{"formula": "non-crystalline TiSi2O6", "case": "reaction Ti-O + H2O → Ti-OH + H-O of one molecule with one Ti-O bond, at one 1.8 Å bond picked as typical, with the attacked Ti bonded to 5 O, and the leaving O to 1 Si and 1 Ti at an angle of 123° to the bond, with the molecule beside it, before it reacts", "xc": "r2SCAN+rVV10", "remark": "a learned potential made the glass; other bonds change too", "separation between the Ti under attack and the departing O [angstrom]": 1.82, "separation between the Ti under attack and the incoming molecule's O [angstrom]": 4.93, "d(O_molecule–H_transferred) [angstrom]": 0.98, "leaving O–transferred H separation [angstrom]": 4.68}
{"formula": "non-crystalline TiO2", "case": "reaction Ti-O + HF → Ti-F + H-O of one molecule with one Ti-O bond, at one 1.79 Å bond picked for a low product, with the attacked Ti bonded to 5 O, and the leaving O to 2 Ti at an angle of 138° to the bond, in the product", "xc": "r2SCAN+rVV10", "remark": "a learned potential made the glass; other bonds change too; the attacked bond doesn't fully break", "separation between the Ti under attack and the departing O [angstrom]": 1.96, "separation between the Ti under attack and the incoming molecule's F [angstrom]": 1.76, "d(F_molecule–H_transferred) [angstrom]": 3.27, "leaving O–transferred H separation [angstrom]": 0.99}